Simulation summary

[r²SCAN ΔSCF on r²SCAN+rVV10 geometries] bare Al(111), Cl atom (bonded to Si) of intact adsorbed SiHCl3, coverage 0.91 per nm² (remark: not checked against measurements; partly dissociated, with a bond stretched by over 18%; at best metastable, as a reacted form is lower; a charge-transfer final state, so the main line may lie higher): core-level Cl 2p3/2 binding-energy shift (relative to Cl bonded to Si in gaseous SiHCl3, after adding the adsorbate-free surface's work function) = -3.33 eV, final-state (screening) part of the Cl 2p3/2 shift (relative to Cl bonded to Si in gaseous SiHCl3, after adding the adsorbate-free surface's work function) = -2.29 eV
[harmonic transition-state theory on r²SCAN+rVV10//rev-vdW-DF2] MoOCl2–O bond-breaking step MoO2Cl2* → MoOCl2* + O* on Si-terminated Mo3Si(110) with 7.4 CH3 nm⁻² preadsorbed, slab cell with a surface area of 1.35 nm² (remark: the same calculation in rev-vdW-DF2 missed its lab check on clean surfaces' barriers; the surface itself rearranges; the layer rearranges into a higher form than its reference, and a lower one may exist; the layer has a lower arrangement that the search missed; the barrier may be far too high, as the path may not begin at the reactant's lowest pose; the barrier may be far too high, as the top wasn't joined to the reactant; no saddle, as the path falls straight to the products; may be too fast, as any rise to the separated fragments isn't counted): log10 of the forward rate constant in s⁻¹ (200 °C) = 4.2, log10 of the forward rate constant in s⁻¹ (300 °C) = 5.6, log10 of the forward rate constant in s⁻¹ (400 °C) = 6.6
[LDA on r²SCAN+rVV10 geometries] a free-standing (100) film of 6 cation layers cut from antipolar orthorhombic (Pbca) HfO2, indexed on a 10.0 × 5.2 × 5.0 Å cell, with 1 NH3 taken up on each face per 26 Å² cell (remark: not checked against measurements; the bare film is only metastable): energy change from the bare film (per NH3 taken up, negative if favorable) = -1.965 eV
[rev-vdW-DF2] a-InGaZnO4 (6.9 OH/nm²), band of the Al-O stretch of OH bonded to Al, Ga and In (mixed with the Ga-O stretch of O bonded to Al, Ga and In; 2 modes per cell) at the reacting site after the step O-H* + O-AlMe2* → (O)2AlMe* + CH4 (earlier: AlMe3 monomer binds at O-H and loses Me as CH4), 1.2 nm² per periodic cell (remark: such values missed their lab check in r2SCAN+rVV10; one small patch, and a learned potential made the glass; the product may have lower forms): harmonic wavenumber (intensity-weighted mean) = 572 cm-1